Computed values

HSE06 run on Cs3Sc2Br9 (No. 194) finished: calculated Eg (direct) = 4.34 eV, calculated band gap including spin-orbit coupling = 4.28 eV, D_calc = 3.77 g/cm3, energy above the convex hull of competing phases = -29 meV per atom